crystal & space group & case & theory & 193 nm extinction ratio as a wire-grid polarizer [dB] & WGP transmittance at 193 nm [%] \\
\hline
Au$_4$Pd$_7$Mg & P$\bar{1}$ & gap: HSE06, wavelength: 193, period: 100, width: 30, height: 150 & Meep, on PBEsol & 14.8 & 25 \\
Zn2VO4 & Imma & - & Meep, on r2SCAN with the gap of HSE06 & 17.7 & 41 \\
Ag$_4$SrGe$_2$ & Cmmm & - & Meep, on r2SCAN & 9.7 & 23 \\
wurtzite magnesium telluride & - & - & Meep, on r2SCAN+rVV10 with the gap of HSE06 & 24.8 & 30 \\
CaSc$_2$O$_4$ (calcium scandate) & Pnma & - & Meep, on r2SCAN with the gap of HSE06 & 6.6 & 48 \\
Br2Se2U & P-1 & - & Meep, on r2SCAN+rVV10 with the gap of HSE06 & 29.9 & 25 \\
InAg$_3$Ba$_3$ & Cmcm & - & Meep, on r2SCAN & 4.8 & 18 \\
Fe7PtN2 & P4/mmm & - & Meep, on r2SCAN & 18.3 & 30 \\
ZnSnBiSb & R3m & - & Meep, on r2SCAN+rVV10 & 9.4 & 27 \\
Ga$_3$Pt$_8$La$_3$ & C2/m & gap: HSE06, wavelength: 193, period: 100, width: 30, height: 150 & Meep, on r2SCAN & 19.1 & 28 \\
Ca$_7$Ge$_3$N$_2$ & Cmmm & - & Meep, on r2SCAN & 7.6 & 21 \\
alpha-BiLi & - & - & Meep, on r2SCAN+rVV10 & 13.3 & 30 \\
V3W3Si2 & R32 & - & Meep, on r2SCAN & 23.1 & 30 \\
1T-platinum ditelluride & - & - & Meep, on r2SCAN+D4 & 19.1 & 28 \\
La$_2$SrO$_4$ & Fd$\bar{3}$m & - & Meep, on r2SCAN with the gap of HSE06 & 17.7 & 35 \\
InNi$_3$Ge$_2$ & P6/mmm & - & Meep, on r2SCAN & 18.0 & 31 \\